PBEsol predicts that InTi4 (Immm) has a Debye characteristic temperature from elastic data of 352.7 K.

r2SCAN+SOC predicts that the v_Au× defect in Ga3AuSc2 (P3m1) (36 atoms/cell) has a mean density of states in a window of roughly ±0.4 eV centred on E_F of 0.349 states/eV per atom.

r2SCAN gives Ga3NiRh2Hf3 (P31m) a lattice parameter a of 7.137 Å and a c-axis lattice parameter of 3.291 Å.

r2SCAN predicts that the (10-11) face of Ga2Fe3 (R-3m) (thickness t = 13.5 Å) has a work function of 4.3 eV.

r2SCAN+rVV10 gives the Bi_Sn defect in SnZrS2Se2 (P-1) (sublattice concentration 1/4) a substitution energy E_sub of 0.8 eV.

GW (G0W0@r2SCAN) gives the (11-20) face of K5RbAs2 (P3m1) (thickness t = 5.8 Å) a calculated band-gap energy of 0.7 eV.

r2SCAN+D3(BJ)-ATM predicts that the Sn_P defect (site 3 of 5) in Al2In6P5As3 (P1) (sublattice concentration 1/10) has a calculated max. energy gap near E_F of 0.544 eV and a calculated occupied-unoccupied gap of 0.000 eV.

PBEsol gives FeCo8Ni3 (P-31m) a bulk modulus K of 235 GPa.

sX-LDA predicts that the (11-20) face of HfTeH2 (R3m) (thickness t = 10.6 Å) has a calculated band-gap energy of 1.3 eV.

PBEsol gives the (110) surface of Zr4FeCu3 (P4/mmm) (9.0 Å film) a calculated band-gap energy of 0.0 eV.

PBEsol predicts that TiSnSr2O6 (Fm-3m) has a ΔH_f of -2.8 eV/atom.

BEEF-vdW predicts that the v_Ni× defect (site 3 of 4) in SnNi9Hf2 (P4/mmm) (48 atoms/cell) has a mean density of states in a window of roughly ±0.4 eV centred on E_F of 0.330 states/eV per atom.

r2SCAN+D3(BJ)-ATM predicts that Ti2Rh (I4/mmm) has a mean density of states in a window of roughly ±0.2 eV centred on E_F of 0.425 states/eV per atom and a ⟨v_F⟩ of 4.380 10⁵ m/s.

rVV10 gives a freestanding sheet of ZrSeTe (P63mc) (2-layer-thick film) an energy of cleavage of 0.4 J/m2.

r2SCAN+SOC predicts that Ce substituting for Ba in BaMoO3 (R-3m) (1 in 7) (remark: doubtful: it includes the strain energy of another functional's geometry) has a substitution energy E_sub of 0.7 eV.

HISS gives the (010) face of GaAuTe3 (P-1) (thickness t = 6.4 Å) a calculated band-gap energy of 0.9 eV.